DFT results

At the DFT-r2SCAN level, InTa3O9 (No. 62) shows a density-of-states mass of conduction electrons of 4.2 m_0, a conduction-band effective DOS at 300 K of 2.1e+20 cm^-3, an E_CB2 − E_CB1 of 0.00 eV, an effective mass of holes of 2.2 m_0, a density-of-states mass md* for holes of 2.0 m_0 and a valence-band effective DOS at 300 K of 6.9e+19 cm^-3.
According to r²SCAN+rVV10, Rb2K2BeAs2 (No. 166) has a ΔE_hull of 2 meV atom⁻¹, a cohesive energy Ec of 2.47 eV/atom and a ρ_calc of 2.70 g cm⁻³.